Calculated properties

rVV10 gives a sheet of USeO5 (P21/m) (1 layer) a formation enthalpy of -2.12 eV atom⁻¹.
HSE predicts that a (010) slab of orthorhombic Rh2 Ti1 (Cmmm) (11.8 Å film) has a density of states N(E) averaged over approximately E_F ± 0.2 eV of 0.606 states/eV per atom.
HSE predicts that a (001) slab of orthorhombic Cd1 Hg1 Te2 (Pnma) (12.0 Å film) has a computed energy band gap of 1.50 eV.
N12 gives a neutral Sr vacancy in Sr2Au4ZnSi3 (P-4m2) (30-atom cell, from the pure elements) (remark: doubtful: it includes the strain energy of another functional's geometry) an E_f of 3.29 eV.
r²SCAN gives a (001) slab of monoclinic Mg5 Pt2 (C2/c) (7.5 Å film) a WF of 3.91 eV.
EAM (force field) predicts that orthorhombic Au1 Cu3 Ni5 (Imm2) has an isotropic aggregate V_S of 2.351 km/s and a θ_D from the mean sound velocity of 344.1 K.
GGA-PBEsol gives Sn substituting for Ga (site 1 of 2) in Ga4Al3P7 (Imm2) (1 in 8) an energy of substitution of 1.62 eV.
SevenNet-l3i5 (machine-learned potential) gives a (101) slab of tetragonal Cu2 P1 Se4 (I-42m) (14.5 Å film) a specific surface energy of 0.11 J m⁻².
GGA-PBEsol gives tetragonal Ga2 In1 Sn1 (P4/nmm) a formation enthalpy of 0.04 eV atom⁻¹.
r²SCAN+D3(BJ)-ATM gives a (001) slab of orthorhombic Ba1 Cu1 Ga2 (Cmcm) (14.2 Å film) a WF of 3.17 eV.
GGA-PBEsol gives a (110) slab of monoclinic Au1 La2 O1 P2 (C2/m) (8.0 Å film) a computed energy band gap of 0.36 eV.
r²SCAN+SOC gives a (100) slab of tetragonal Cu3 Rh1 (I4/mmm) (3.7 Å film) a specific surface energy of 1.92 J m⁻².
GGA-PBEsol predicts that a (001) thin film of Ni2 Pt1 (about 11 Å thick, with Fe for the outermost Ni) has a WF of 5.22 eV.
HISS+SOC predicts that a (110) slab of monoclinic Ba2 Nb2 O7 (C2/m) (6.2 Å film) has an electron affinity (EA) of 1.63 eV.
When In1 O4 P1 (orthorhombic, Cmcm) is measured, the band gap is 4.5 eV. HSE gives tetragonal In1 O4 P1 (I41/amd) a computed largest E_g near the Fermi energy of 5.135 eV and a computed HOMO-LUMO energy gap ΔE_HL of 5.135 eV.
r²SCAN+SOC predicts that Hf substituting for Ta in Ta2WMo2Si3 (C2/c) (1 in 8) has a density of states N(E) averaged over approximately E_F ± 0.4 eV of 0.470 states/eV per atom.
r²SCAN predicts that the (100) surface of ScNbPt2Sn2 (Pmn21) (4.4 Å film) has a specific surface energy of 1.66 J m⁻².
GGA-PBEsol gives tetragonal Al5 Co1 Ta1 (P4/mmm) a density of states N(E) averaged over approximately E_F ± 0.4 eV of 0.483 states/eV per atom.
DFT-LDA gives a (110) slab of tetragonal Ba2 Zn1 (I4/mmm) (5.7 Å film) (remark: doubtful: it includes the strain energy of another functional's geometry) a specific surface energy of 0.66 J m⁻².
DFT-LDA predicts that the Ga_{Sn} defect (site 3 of 3) in trigonal Nb1 S7 Se1 Sn3 (P3m1) (1 in 9) has a density of states N(E) averaged over approximately E_F ± 0.4 eV of 0.394 states/eV per atom.
BLYP gives the Cd_{Si} defect in tetragonal Si1 Ta2 (I4/mcm) (1 in 8) (remark: doubtful: it includes the strain energy of another functional's geometry) an energy of substitution of 3.16 eV.
DFT-LDA predicts that orthorhombic Al1 Ca2 Ga7 (C222) has a density of states N(E) averaged over approximately E_F ± 0.4 eV of 0.256 states/eV per atom.
vdW-DF-cx predicts that Al substituting for Zn (site 2 of 4) in Hf3VZn8 (Cm) (1 in 24) has a density of states N(E) averaged over approximately E_F ± 0.4 eV of 0.698 states/eV per atom, a spin polarisation near the Fermi level of -18.94 %, a total spin moment per cell of 5.733 μB and a largest local spin magnetic moment μ_spin of 2.047 μB.
HSE predicts that the (10-10) surface of Mn2ZnC (P63/mmc) (9.7 Å film) (remark: doubtful: it includes the strain energy of another functional's geometry) has a specific surface energy of 1.57 J m⁻².
PBEsol+DMFT predicts that the Nb_{In} defect (site 2 of 2) in monoclinic InVO4 (C2/m) (1 in 4) has a largest paramagnetic-state d-shell local moment at long times of 0.909 μB and a maximum equal-time d-shell moment of 1.583 μB.
r²SCAN gives RbAgS3 (C2/c) a computed energy band gap of 1.44 eV.
BEEF-vdW predicts that the (100) surface of IrIn5 (I4/mcm) (3.5 Å film) has a density of states N(E) averaged over approximately E_F ± 0.2 eV of 0.514 states/eV per atom.
Experimentally, TiSi2 (Fddd) has a work function of 4 eV (approximate mid-value of reported values). rMS-RPBEl predicts that a (110) slab of C54 TiSi2 (Fddd) (4.1 Å film) has a WF of 3.59 eV.
WC predicts that the V_{La} (q = 0) defect (next to 2 C, 1 N and 3 O) in monoclinic C1 La6 N2 O3 (C2/m) (36-atom cell) has a density of states N(E) averaged over approximately E_F ± 0.4 eV of 0.245 states/eV per atom.
MS-PBEl gives monoclinic Hf2 S1 Se3 (P2/m) a m_e* of 0.46 m0.
r²SCAN+rVV10 gives the Pt_{Mo} defect in MoO3-II (12.5% Pt) a cell parameter a of 3.835 angstrom, a unit-cell parameter b of 3.726 angstrom, a cell parameter along the c axis of 7.060 angstrom, a mean distance between the dopant and its 4 nearest neighbours of 1.908 angstrom and a volume change per atom of -0.968 %.
HSE predicts that the Pb_{In} defect in tetragonal Au1 In1 La1 Zn2 (I-4m2) (1 in 5) has an energy of substitution of 0.20 eV.